Simulation summary

Ru2IrNi2Al5 (P4mm), +1.5% uniaxial strain along [100]
functional: rVV10
N(E) within ~0.2 eV of E_F: 0.423 states/eV per atom

cubic Al1 Mo2 W1 (Fm-3m)
functional: rev-vdW-DF2
N(E) within ~0.2 eV of E_F: 0.865 states/eV per atom
mean magnitude of the group velocity on the Fermi surface: 4.345 10⁵ m/s

SrMg2Pt (R3m)
functional: hybrid DFT (HSE06)
N(E) within ~0.2 eV of E_F: 0.464 states/eV per atom
mean magnitude of the group velocity on the Fermi surface: 6.890 10⁵ m/s

cubic Ga1 Mn1 Pd2 (Fm-3m)
functional: optPBE-vdW
N(E) within ~0.2 eV of E_F: 0.502 states/eV per atom
mean magnitude of the group velocity on the Fermi surface: 6.263 10⁵ m/s
spin polarisation near the Fermi level: -21.36 %
maximum spin magnetic moment on a single atom: 3.798 μB

tetragonal Se2 Sn3 (I4/mmm)
functional: r²SCAN+rVV10
N(E) within ~0.2 eV of E_F: 0.321 states/eV per atom

CrCo5 (P4/mmm)
functional: DFT (r2SCAN)
N(E) within ~0.2 eV of E_F: 0.819 states/eV per atom
spin polarisation near the Fermi level: -24.88 %
maximum spin magnetic moment on a single atom: 1.917 μB

tetragonal Al3 Co1 Pt2 (P4/mmm)
functional: DFT (LDA)
N(E) within ~0.2 eV of E_F: 0.515 states/eV per atom

orthorhombic Cu3 Ge1 La4 (Pmm2), under biaxial strain of +2.4% in the (001) plane
functional: DFT (r2SCAN)
N(E) within ~0.2 eV of E_F: 0.987 states/eV per atom

orthorhombic Cu1 La2 Si1 (Pmmm)
functional: MS-B86bl
N(E) within ~0.2 eV of E_F: 0.713 states/eV per atom

orthorhombic Mn2 Ta1 Ti4 V3 (Amm2), +3% axial strain in the [100] direction
functional: hybrid DFT (HSE06)
N(E) within ~0.2 eV of E_F: 0.664 states/eV per atom
ΔE vs. the undeformed cell: 7.143 meV/atom
σ (uniaxial, tension positive): 4.532 GPa

rhombohedral Hf2 Pt1 V3 (R-3m)
functional: vdW-DF-C09
N(E) within ~0.2 eV of E_F: 0.837 states/eV per atom

TaHfMoRh (P4mm), on the lattice of TaNbMoRh
functional: DFT-PBEsol
N(E) within ~0.2 eV of E_F: 0.510 states/eV per atom
polarization-averaged intraband plasma energy: 3.776 eV
intraband plasma energy for polarisation parallel to the basal plane: 4.134 eV
bare c-axis plasma frequency ω_p,c: 2.933 eV
bulk resistivity × MFP, directional mean: 18.50 10⁻¹⁶ Ω m²
bulk resistivity × MFP, basal plane: 15.03 10⁻¹⁶ Ω m²

HgSnSe (Cmme)
functional: DFT (LDA)
N(E) within ~0.2 eV of E_F: 0.136 states/eV per atom

tetragonal C1 Ge3 Pb4 (P-4m2), +3% (001) biaxial strain, out-of-plane dimension fixed
functional: DFT (r2SCAN)
N(E) within ~0.2 eV of E_F: 0.256 states/eV per atom
ΔE vs. the undeformed cell: 16.28 meV/atom
avg. in-plane stress (+ = tension): 2.829 GPa

orthorhombic Al1 Cd2 (Cmmm), fixed Zn2Al cell
functional: LDA (VWN)
N(E) within ~0.2 eV of E_F: 0.281 states/eV per atom

HgAl2PbCl4 (C2/m)
functional: DFT-PBEsol
N(E) within ~0.2 eV of E_F: 0.233 states/eV per atom